When a Zr dopant on a Hf site in Hf2WCr3 in #166 (6.25% Zr doping) is calculated with HSE06, the DOS within ~0.4 eV of E_F is 0.439 states/eV per atom. When a neutral vacancy on the Te sublattice (next to 2 Bi and 4 In) in In3BiTe4 in #139 (32 atoms per supercell) is calculated with r²SCAN, the DOS within ~0.4 eV of E_F is 0.386 states/eV per atom. When an Al dopant on a Si site in YRh4Si2 in #136 (substitution level 1/8) is calculated with optPBE-vdW, the DOS within ~0.4 eV of E_F is 0.676 states/eV per atom. We ran LDA on Nb14WFe in #123 and found that its DOS within ~0.4 eV of E_F is 1.170 states/eV per atom. We ran HSE06 on a Si dopant on a Ge site (4-fold site) in ZrCuGe2 in #129 (substitution level 1/16) and found that its DOS within ~0.4 eV of E_F is 0.315 states/eV per atom. When Ba2CuO2IBr in #107 is calculated with r²SCAN, the DOS within ~0.4 eV of E_F is 0.208 states/eV per atom. When a neutral vacancy on the Nb sublattice in TiNbGe in #189 (27 atoms per supercell) is calculated with SCAN, the DOS within ~0.4 eV of E_F is 0.583 states/eV per atom. We ran r2SCAN+rVV10 on a neutral interstitial B atom in Pd3Cu13 in #38 (32 atoms per supercell) and found that its DOS within ~0.4 eV of E_F is 0.277 states/eV per atom. When Ba8Rh3Ag in #166 is calculated with optB88-vdW, the DOS within ~0.4 eV of E_F is 0.634 states/eV per atom. When a neutral vacancy on the La sublattice (14-fold site) in La3YGa4 in #123 (32 atoms per supercell) is calculated with vdW-DF2, the DOS within ~0.4 eV of E_F is 0.803 states/eV per atom. When a Mg dopant on an Al site in A15 triniobium aluminide in #223 (substitution level 1/16) is calculated with r2SCAN+rVV10, the DOS within ~0.4 eV of E_F is 1.171 states/eV per atom. When a neutral Ga-on-Pd antisite in RuPdGa2 in #225 (32 atoms per supercell) is calculated with r2SCAN+SOC, the DOS within ~0.4 eV of E_F is 0.462 states/eV per atom.